Computed values

PET-OMat-S (machine-learned potential) predicts that ordered HfPtZn0.5Cd0.5 (P-1) has a ΔE_mix vs. Cmcm HfPtZn and Cmcm HfPtCd of 11.60 meV atom⁻¹.